Simulation summary

Crystal; Symmetry; Functional; First-step Li extraction capacity [mAh/g]; Q_red (first step, Li uptake) [mAh/g]
lithium hafnate; C2/m; r²SCAN; 223; 61
F4 Li2 Mg1; Imma; r²SCAN; 469; 469